Formula & System & Method & Remark & Adsorption energy before reaction (negative if bound) [eV] & Reaction energy (from the separated reactants to the separated products) [eV] & Reaction energy (from the separated reactants to the adsorbed products, before desorption) [eV] & Desorption energy of the gaseous product [eV] \\
\hline
Ge(100)-2×1 with both atoms of every dimer capped by a single H & reaction Ge-H* + HfCl4 → Ge-Cl* + HfHCl3 (ligand's swap with surface hydrogen), A = 1.28 nm² per surface cell & RPBE//r2SCAN+rVV10 & not checked against measurements & 0.51 & 1.26 & 1.42 & -0.16 \\